Simulation summary

Crystal & Space group & System & Theory & Remark & Result \\
\hline
TaCr2Mn & F-43m, No. 216 & - & BEEF-vdW & - & density of electronic states g(E) within roughly 0.2 eV on either side of the Fermi level 0.690 states/eV per atom; average Fermi velocity 2.271 10⁵ m/s; modulus of rigidity (Hill average) 104.1 GPa; aggregate Young's modulus Y (VRH) 272.6 GPa; c11 444.1 GPa; c12 135.6 GPa \\
SiGe & P-4m2, No. 115 & +3% strain applied along the [100] axis & PBEsol & - & strain energy per atom 8.088 meV/atom; uniaxial stress (tension positive) 3.962 GPa \\
Hf2MoCu & Fm-3m, No. 225 & - & LDA & - & density of electronic states g(E) within roughly 0.2 eV on either side of the Fermi level 0.709 states/eV per atom; average Fermi velocity 4.113 10⁵ m/s \\
Co3PdN & Pm-3m, No. 221 & - & M06-SX & - & calculated energy band gap 0.00 eV \\
FrPtClF5 & Cm, No. 8 & - & r2SCAN & doubtful: the cell and its end members may not have kept one structure & mixing energy relative to FrPtF6 and FrPtCl6 in the R-3m structure -6.617 meV/atom \\
Co2Sn3Ge & Pn-3m, No. 224 & - & PBEsol & - & volume per atom 18.0 Å^3/atom \\
Pb4Se2STe & Cm, No. 8 & - & PET-MAD-S 1.6 (machine-learned potential) & - & polycrystalline transverse sound velocity 1.676 km/s; Debye characteristic temperature from elastic data 178.8 K \\
BaIn2Ga2 & I4/mmm & - & PBEsol & - & volume per atom 25.1 Å^3/atom \\
ZrNi2Si2 & I4/mmm, No. 139 & - & WC & - & formation energy from the elements -0.88 eV atom⁻¹ \\
HfTiGa2Sb2 & Imma, No. 74 & - & HSE06 & - & formation energy from the elements -0.35 eV atom⁻¹ \\
Hf2CrAuC & P4/mmm, No. 123 & 4 GPa & HSE12s & - & calculated energy band gap 0.00 eV \\
CaMg3As2N6 & P1 & - & PET-OMat-S (machine-learned potential) & - & volume per atom 13.1 Å^3/atom \\